Calculations on a lead-for-bismuth substitution (Pb_Bi) (site 2 of 2) in La4Bi3Te [I4/mmm] (6.67% Pb) with HSE06 yield a density of states within about 0.4 eV of the Fermi level of 0.249 states/eV per atom.

With r²SCAN+rVV10, we obtain for HfZr2Sc3CoBi2 [Amm2] a volume of 21.7 Å³/atom.